Calculated properties

According to transition-state theory on ωB97M-V//r2SCAN+rVV10, the reaction Mo(MeCp)(CO)2(NO) → Mo(CO)2(NO)* + MeCp* (opening one of the surface's Si-Si bonds; Mo(MeCp)(CO)2(NO) = dicarbonyl(methylcyclopentadienyl)(nitrosyl)molybdenum) on Si(100)-(2×1) with H-Si-Si-H surface dimers (one H per dimer atom) (surface cell area 1.18 nm², p = 10 Pa) (remark: r2SCAN+rVV10 missed its lab check on sticking probabilities; a lower path may exist; with estimated vibrations) has a log10 of the rate constant of the reaction from the adsorbed state in s⁻¹ (250 °C) of -17.8.
At the transition-state theory on ωB97M-V//r2SCAN+rVV10 level, the reaction O-[C3H7Cl2Si]* + HfCp(NMe2)3 → O-Hf(C5H5)(NMe2)2* + [C3H7Cl2Si]NMe2 (HfCp(NMe2)3 = (cyclopentadienyl)tris(dimethylamido)hafnium) at a full inhibitor layer of trichloro(propyl)silane (bound by Si(nPr)Cl3 + H* → SiC3H7Cl2* + HCl; 2.5 per nm²) on amorphous HfO₂ with 6.7 OH per 100 Å² of surface (surface cell area 1.19 nm², p = 10 Pa) (remark: not checked against measurements; from a constrained structure, not a true saddle; one patch of a glass that a learned potential made; with estimated vibrations) shows a log10 of the rate constant of the reaction from the adsorbed state in s⁻¹ (250 °C) of -26.0.
At the transition-state theory on HSE06-D3(BJ)//r2SCAN+rVV10 level, the reaction Ru(C6H6)(chd·H)* + H2 → RuH(C6H6)* + chd·H2 on methylated amorphous SiO2 (a model of SiOCH), with 2.8 Si-CH3 and 1.4 OH per nm², carrying the product of O-H* + Ru(C6H6)(chd) → O-Ru(C6H6)(chd·H)* (1.45 nm² cell, gas at 10 Pa) (remark: not checked against measurements; a lower path may exist; an unconfirmed saddle; one patch of a glass that a learned potential made; the saddle may be that of another motion; the slab may have a lower form; with estimated vibrations) shows a log10 of the rate constant of the reaction from the adsorbed state in s⁻¹ (250 °C) of -1.8.
According to transition-state theory on rev-vdW-DF2//r2SCAN+rVV10, the reaction [C2H3O2]* + HfCp(NMe2)3 → NMe2* + [C2H3O2]Hf(C5H5)(NMe2)2* (HfCp(NMe2)3 = (cyclopentadienyl)tris(dimethylamido)hafnium) at a full inhibitor layer of acetic acid (bound by AcOH → C2H3O2* + ½ H2; 6.7 per nm²) on Cu(111) (clean surface) (surface cell area 1.48 nm², p = 10 Pa) (remark: not checked against measurements; a surface atom is drawn up, over an unknown barrier; from a constrained structure, not a true saddle; with estimated vibrations) has a log10 of the rate constant of the reaction from the adsorbed state in s⁻¹ (250 °C) of -11.7.
According to transition-state theory on HSE06-D3(BJ)//r2SCAN+rVV10, the reaction N-[C4H8O]* + Hf(NMe2)4 → N-Hf(NMe2)3* + [C4H8O]NMe2* (Hf(NMe2)4 = tetrakis(dimethylamido)hafnium) at a full inhibitor layer of butanal (bound by butanal → C4H8O*; 0.9 per nm²) on amorphous Si3N4 with 4.3 NH2 and 4.3 NH per nm² (1.16 nm² cell, gas at 10 Pa) (remark: not checked against measurements; its edge-sharing tetrahedra may be unusually reactive; one patch of a glass that a learned potential made; the slab has a lower form; with estimated vibrations) has a log10 of the rate constant of the reaction from the adsorbed state in s⁻¹ (250 °C) of -12.5.
At the transition-state theory on HSE06-D3(BJ)//r2SCAN+rVV10 level, the reaction O-[C6H11]* + MoCl5 → O-MoCl4* + [C6H11]Cl at a full inhibitor layer of 3-hexyne (bound by hexyne + H* → C6H11*; 2.7 per nm²) on amorphous TiO₂ with 4.1 OH per 100 Å² of surface (surface cell area 1.46 nm², p = 10 Pa) (remark: not checked against measurements; an unconfirmed saddle; one patch of a glass that a learned potential made; with estimated vibrations) shows a log10 of the rate constant of the reaction from the adsorbed state in s⁻¹ (400 °C) of 0.5.
At the transition-state theory on rev-vdW-DF2//r2SCAN+rVV10 level, the reaction Ta(NtBu)(NMe2)3 → Ta(NtBu)(NMe2)2* + NMe2* (Ta(NtBu)(NMe2)3 = (tert-butylimido)tris(dimethylamido)tantalum) at a full inhibitor layer of butanethiol (bound by BuSH → C4H9* + S* + ½ H2; 2.7 per nm²) on bare W(110) (1.48 nm² cell, gas at 10 Pa) (remark: not checked against measurements; the inhibitors move aside, over an unknown barrier; with estimated vibrations) shows a log10 of the rate constant of the reaction from the adsorbed state in s⁻¹ (250 °C) of -1.3.
At the transition-state theory on rev-vdW-DF2//r2SCAN+rVV10 level, the reaction [C2H5O]* + Ru(EtCp)2 → EtCp* + [C2H5O]Ru(EtCp) (Ru(EtCp)2 = bis(ethylcyclopentadienyl)ruthenium) at a full inhibitor layer of ethanol (bound by EtOH + OH* → C2H5O* + H2O; 5.4 per nm²) on amorphous Al₂O₃ with 7.2 OH per 100 Å² of surface (surface cell area 1.11 nm², p = 10 Pa) (remark: not checked against measurements; from a constrained structure, not a true saddle; one patch of a glass that a learned potential made; the slab has a lower form; with estimated vibrations) shows a log10 of the rate constant of the reaction from the adsorbed state in s⁻¹ (250 °C) of -34.7.
According to transition-state theory on optB88-vdW//r2SCAN+rVV10, the reaction Ru(tmm)(CO)3 → Ru(tmm)(CO)2* + CO (Ru(tmm)(CO)3 = tricarbonyl(trimethylenemethane)ruthenium) at a full inhibitor layer of acetic acid (bound by AcOH + OH* → C2H3O2* + H2O; 5.7 per nm²), less one molecule per cell, on wurtzite CoO(0001) with 5.7 bridging OH per nm² (a model of cobalt's native oxide) (1.40 nm² cell, gas at 10 Pa) (remark: not checked against measurements; this method nearly closes the oxide's gap; with estimated vibrations) has a log10 of the rate constant of the reaction from the adsorbed state in s⁻¹ (250 °C) of -7.0.
At the transition-state theory on optB88-vdW//r2SCAN+rVV10 level, the reaction RuCpEt(CO)2 → Ru(C5H5)Et(CO)* + CO* (RuCpEt(CO)2 = dicarbonyl(cyclopentadienyl)(ethyl)ruthenium) at a full inhibitor layer of acetylacetone (enol) (bound by Hacac → C5H7O2* + ½ H2; 2.5 per nm²) on Ru(0001) (clean surface) (surface cell area 1.57 nm², p = 10 Pa) (remark: not checked against measurements; from a constrained structure, not a true saddle; the inhibitors move aside, over an unknown barrier; with estimated vibrations) shows a log10 of the rate constant of the reaction from the adsorbed state in s⁻¹ (250 °C) of -2.7.
According to transition-state theory on optB88-vdW//r2SCAN+rVV10, the reaction O-H* + Hf(NMe2)4 → O-Hf(NMe2)3* + HNMe2 (Hf(NMe2)4 = tetrakis(dimethylamido)hafnium) at a full inhibitor layer of butanal (bound by butanal + H* → C4H9O*; 3.0 per nm²) on hydroxylated m-ZrO₂(1̄11) surface (4.5 bridging OH/nm²) (surface cell area 1.33 nm², p = 10 Pa) (remark: not checked against measurements; an unconfirmed saddle; with estimated vibrations) has a log10 of the rate constant of the reaction from the adsorbed state in s⁻¹ (250 °C) of -2.8.
At the transition-state theory on optB88-vdW//r2SCAN+rVV10 level, the reaction [C5H7O2]* + Mo(MeCp)(CO)2(NO) → [C5H7O2]Mo(MeCp)(CO)(NO)* + CO (Mo(MeCp)(CO)2(NO) = dicarbonyl(methylcyclopentadienyl)(nitrosyl)molybdenum) at a full inhibitor layer of acetylacetone (enol) (bound by Hacac → C5H7O2* + ½ H2; 3.4 per nm²) on bare (100) face of TiN (surface cell area 1.78 nm², p = 10 Pa) (remark: not checked against measurements; from a constrained structure, not a true saddle; its electronic state is in doubt; with estimated vibrations) shows a log10 of the rate constant of the reaction from the adsorbed state in s⁻¹ (250 °C) of -27.3.
At the transition-state theory on optB88-vdW//r2SCAN+rVV10 level, the reaction [C2H3O2]* + Ru(tmm)(CO)3 → [C2H3O2]Ru(tmm)(CO)2* + CO (Ru(tmm)(CO)3 = tricarbonyl(trimethylenemethane)ruthenium) at a full inhibitor layer of acetic acid (bound by AcOH + OH* → C2H3O2* + H2O; 3.8 per nm²), less one molecule per cell, on disordered RuO₂ layer on Ru(0001), with 3.8 OH per nm² (a model of ruthenium's native oxide) (surface cell area 1.57 nm², p = 10 Pa) (remark: not checked against measurements; an unconfirmed saddle; its electronic state is in doubt; one patch of a glass that a learned potential made; the reference layer relaxed to a lower form; with estimated vibrations) shows a log10 of the rate constant of the reaction from the adsorbed state in s⁻¹ (250 °C) of -8.0.
According to transition-state theory on rev-vdW-DF2//r2SCAN+rVV10, the reaction BuPO3H2 → O2P(OH)Bu* + H* (by O-H scission; BuPO3H2 = butylphosphonic acid) on amorphous Ta₂O₅ with 4.7 OH per 100 Å² of surface (surface cell area 1.27 nm², p = 10 Pa) (remark: this method missed its lab check on sticking probabilities; one patch of a glass that a learned potential made; the slab has a lower form; with estimated vibrations) has a log10 of the rate constant of the reaction from the adsorbed state in s⁻¹ (250 °C) of 11.2.
At the transition-state theory on HSE06-D3(BJ)//r2SCAN+rVV10 level, the reaction O-H* + Ru(tmm)(CO)3 → O-Ru(CO)3(tmm·H)* (Ru(tmm)(CO)3 = tricarbonyl(trimethylenemethane)ruthenium) at a full inhibitor layer of ethanol (bound by EtOH + OH* → C2H5O* + H2O; 5.6 per nm²), less one molecule per cell, on Cu native-oxide surrogate, Cu₂O(100) with 5.6 bridging OH per square nanometer (surface cell area 1.43 nm², p = 10 Pa) (remark: not checked against measurements; with estimated vibrations) shows a log10 of the rate constant of the reaction from the adsorbed state in s⁻¹ (250 °C) of -9.4.
According to transition-state theory on rev-vdW-DF2//r2SCAN+rVV10, the reaction HfCp2Me2 → Hf(C5H5)2Me* + Me* (with further changes of bonds; HfCp2Me2 = bis(cyclopentadienyl)dimethylhafnium) on clean C54-TiSi₂(001) (surface cell area 1.57 nm², p = 10 Pa) (remark: this method missed its lab check on sticking probabilities; a lower path may exist; a lower, reacted state exists; the slab has a lower form; with estimated vibrations) has a log10 of the rate constant of the reaction from the adsorbed state in s⁻¹ (250 °C) of 5.3.
According to transition-state theory on optB88-vdW//r2SCAN+rVV10, the reaction MoO2Cl2 → MoO2Cl* + Cl* at a full inhibitor layer of butanoic acid (bound by nPrCOOH → C4H7O* + O* + ½ H2; 3.9 per nm²) on Mo(110) (clean surface) (surface cell area 1.54 nm², p = 10 Pa) (remark: not checked against measurements; a lower path may exist; from a constrained structure, not a true saddle; the inhibitors move aside, over an unknown barrier; the top may be a constrained point on the way into the layer; with estimated vibrations) has a log10 of the rate constant of the reaction from the adsorbed state in s⁻¹ (400 °C) of 8.5.